With PBEsol0, we obtain for orthorhombic HgO a theoretical smallest direct gap of 3.367 eV.
With B3PW91, we obtain for Hg4 Mg1 S1 Te4 (#119) (-0.75% (001) biaxial strain) a theoretical smallest direct gap of 0.721 eV.